Calculated properties

- 4H-SiC, silicon-site chromium, 4H polytype, charge +1, spin 1/2, on the hexagonal site of Si, about C1 symmetry, nucleus: Si with 4 C at 1.88 to 1.90 Å, 3.1 Å from the atom with the most spin, mean of 2 alike: DD-PBE0 on HSE06 geometries spin-up minus spin-down electron count in the atom's Voronoi cell 0.012 electrons
- HfO2 in Pca2_1, no. 29, oxygen interstitial, charge -1, spin 1/2, about C1 symmetry, nucleus: Hf with 7 O at 2.05 to 2.21 Å, 2.07 Å from the atom with the most spin: r²SCAN on HSE06 geometries (remark: this charge is never the stable one; the electron may be partly the host's own) spin-up minus spin-down electron count in the atom's Voronoi cell -0.009 electrons
- diamond cubic Si in Fd-3m, Pt on Si's site next to interstitial C, charge +1, spin 1/2, about Cs symmetry, nucleus: Si with 1 C at 1.81 Å, 3 Si at 2.34 to 2.44 Å and 1 Pt at 2.45 Å, 1.81 Å from the atom with the most spin: DD-PBE0 on HSE06 geometries spin-up minus spin-down electron count in the atom's Voronoi cell 0.016 electrons